Simulation summary

When the strontium magnesium bismuth iodide SrMgBiI in #166 is calculated with r²SCAN+D3(BJ), the m$_e$* is 0.36 m0.
We ran r2SCAN on Cd$_4$TeS$_2$Se in #8 and found that its m$_e$* is 0.12 m0.
We ran vdW-DF2 on Y2NiZnO6 in R-3 and found that its m$_e$* is 2.39 m0.
When the gallium niobium oxide GaNbO$_4$ in #13 is calculated with WC, the m$_e$* is 1.03 m0.
When RbLiCuAs in P21/m is calculated with HSE06, the m$_e$* is 0.39 m0.
When MgTe in Cmc21 is calculated with PBEsol, the m$_e$* is 0.17 m0.
We ran PBEsol on PbCdSn2S4 in C2/m (remark: doubtful: the gap is so narrow that the bands may be inverted) and found that its m$_e$* is 0.25 m0.
We ran r²SCAN+rVV10 on AlAg$_2$BO$_4$ in #82 and found that its m$_e$* is 0.39 m0.
When the niobium vanadium gallium fluoride Nb$_2$VGa$_3$F$_{18}$ in #2 is calculated with r2SCAN (remark: doubtful), the m$_e$* is 4.41 m0.
We ran HSE06 on the lithium cadmium gallium telluride LiCd$_2$GaTe$_4$ in #121 and found that its m$_e$* is 0.15 m0.
We ran r2SCAN on Li3PSSe3 in Cm (remark: doubtful) and found that its m$_e$* is 1.10 m0.
When Al$_3$InAs$_2$Sb$_2$ in #8 is calculated with N12, the m$_e$* is 0.11 m0.
We ran r2SCAN on CuInSnTeSe3 in P1 and found that its m$_e$* is 0.10 m0.
When the magnesium zinc telluride Mg$_3$ZnTe$_4$ in #8 is calculated with r2SCAN, the m$_e$* is 0.21 m0.
We ran r²SCAN+D3(BJ) on a sheet of 1T-HfS2 in P-3m1 (1 layer) and found that its m$_e$* is 0.45 m0.
We ran rVV10 on a 2D slab of GaInSTe in #160 (1L) and found that its m$_e$* is 0.16 m0.
We ran r2SCAN on Sn3Pb3O8 in Pm (remark: doubtful: the gap is so narrow that the bands may be inverted) and found that its m$_e$* is 0.56 m0.
We ran vdW-DF-cx on the strontium calcium magnesium oxide SrCa$_2$Mg$_3$O$_6$ in #12 and found that its m$_e$* is 0.35 m0.
We ran r²SCAN+D3(BJ)-ATM on a sheet of MoReS4 in Pm (1 layer) and found that its m$_e$* is 1.21 m0.
When SnWMoS6 in Cm is calculated with HISS+SOC, the m$_e$* is 0.94 m0.
We ran r²SCAN+SOC on Ga$_4$BP$_5$ in #160 and found that its m$_e$* is 0.23 m0.
When B$_5$As$_3$Sb$_2$ in #5 is calculated with HISS, the m$_e$* is 0.27 m0.
We ran HSE06+D3 on a sheet of SiBiTe3 in P-31m (1 layer) and found that its m$_e$* is 0.14 m0.
We ran PBEsol on the yttrium lutetium scandium oxide Y$_2$LuScO$_6$ in #14 (remark: doubtful) and found that its m$_e$* is 2.53 m0.
When Nb$_2$TaKRb$_2$O$_9$ in #156 is calculated with r2SCAN, the m$_e$* is 0.81 m0.
When the hafnium platinum nickel silicide Hf$_2$PtNiSi$_2$ in #160 is calculated with LAK (remark: doubtful), the m$_e$* is 0.89 m0.
We ran r2SCAN on the nickel platinum oxide NiPtO$_3$ in #148 (remark: not the ground state) and found that its m$_e$* is 2.02 m0.
When F6 Na2 Th1 in P-31m is calculated with HSE12+SOC, the m$_e$* is 0.57 m0.
We ran r²SCAN+rVV10 on the scandium indium gallium nitride Sc$_3$InGaN$_5$ in #44 and found that its m$_e$* is 0.36 m0.
We ran LAK on PdRb$_2$Br$_2$ClI in #38 and found that its m$_e$* is 0.80 m0.
We ran GLLB-SC on B$_4$P$_3$Sb in #121 and found that its m$_e$* is 0.31 m0.
When the lanthanum bismuth oxide LaBiO$_4$ in #15 is calculated with r²SCAN+D3(BJ)-ATM, the m$_e$* is 0.43 m0.